Simulation summary

amorphous InGaZnO₄, Ga atom (bonded to 4 O; 3.74 Å from the defect) at an O vacancy (charge 0; the missing O was bonded to 2 In, 1 Ga and 1 Zn; nearest metals Ga at 1.4 Å, In at 2.0 Å, Zn at 2.5 Å, In at 2.7 Å and Zn at 3.2 Å)
functional: r²SCAN
remark: not checked against measurements; a learned potential made the glass; with the core hole its sign may differ
initial-state Ga 1s binding-energy shift (relative to its element's mean in the defect-free film): -0.34 eV
initial-state Ga 1s binding-energy shift (relative to the same atom without the defect): -0.08 eV